Computed values

When a random solid solution of (Cr0.75Nb0.25)2B3 (Cmcm) is calculated with r2SCAN, the mean sizes of spin moments in atomic spheres (Cr) is 1.43 μB.

When C on Si's site next to vanadium (V, which isn't a vacancy) on Si's site in 4H-SiC (P63mc) is calculated with HSE06, the transition level above valence band (+1/0) is 0.94 eV, the transition level below conduction band (+1/0) is 2.20 eV, the transition level above valence band (0/-1) is 2.04 eV and the transition level below conduction band (0/-1) is 1.10 eV.

When a chromium substitutional on copper in wurtz-stannite Cu2HgSiSe4 (in the growth limit that most favours this defect) is calculated with r2SCAN with HSE06 band edges, the formation energy with Fermi level at valence band top (charge +1) is 0.76 eV and the formation energy with Fermi level at valence band top (charge 0) is 1.56 eV.

When the (100) surface plane of Ni2Zn3Ge (Fd-3m) (Zn termination above 2 Ni) is calculated with r2SCAN, the work function is 4.69 eV.

When a dilute As impurity in SrMo6S8 (R-3) is calculated with r2SCAN (remark: it replaces S), the heat of solution at saturation is 0.60 eV and the change of volume is -1.8 Å³ per solute atom.

We ran RPA+ on r2SCAN's orbitals on Mo migration by the interstitial mechanism in Al2O3 (corundum, charge +2, unpaired electrons: 2) (remark: 1 of the search's elastic bands or relaxations gave no result, which could hide a lower path; this method missed its lab check) and found that its migration barrier (along [0 0 1]) is 3.54 eV.

We ran r2SCAN+U on the (12-1) surface of BaMn(PO4)F2 (P21/c) (ending in O over O, BaOF, O (out of OF) and P and, on the other side, ending in F over F (out of OF), O, 2 Mn and O) and found that its mean surface energy is 0.74 J/m², its empty surface states below conduction bottom is 1.13 eV and its mean tensile surface stress averaged over directions is 0.8 N/m.

When a dilute Ga impurity in Ca3Ag8 (Im-3m) is calculated with r2SCAN (remark: it replaces Ag; with a chemical potential of -0.1 eV for the replaced atom), the heat of solution from its element is -0.44 eV.